First-principles data

| Formula | Case | Functional | Remark | Quadrupole coupling C_Q of ¹⁷O [MHz] | Field-gradient asymmetry η |
|---|---|---|---|---|---|
| In-Zn-O in the amorphous phase (In:Zn at. ratio 1:1) | O atom (bonded to 1 In and 3 Zn at 1.91 to 2.21 Å), defect-free, melt-quenched sample 4 | DFT (r2SCAN) | such values missed their lab check; a learned potential made the glass | 2.26 | 0.26 |